DFT results

γ-InSe (R3m) | MPB, on r²SCAN+rVV10 with the gap of HSE06 | minimum wavelength for anomalous GVD in a waveguide 1386 nm
VTcAl (#164) | DFT-r2SCAN | net spin moment 0.00 μB per atom
PbHoCuSe3 (#62) | r²SCAN+rVV10 (remark: 4f moments left out) | net spin moment 0.00 μB per atom
Hf2CP (#194) | DFT-r2SCAN | bulk modulus K 192 GPa
NdGaSb2 (I-42d) | DFT-r2SCAN | shear modulus 37 GPa | E 92 GPa
NaInGeSe4 (#82) | HSE06 with spin-orbit coupling, on the junction's k-mesh | calculated energy gap E_g of the crystal forming the junction (spin-orbit interaction included) 2.59 eV
bismuth scandium oxide (BiScO3) (#161) | DD-r²SCANH with spin-orbit coupling | DD-r2SCANH minimum direct gap minus fundamental gap 0.07 eV
Ca3BiMn4O12 (Pm) | DFT-r2SCAN | net spin moment 0.65 μB per atom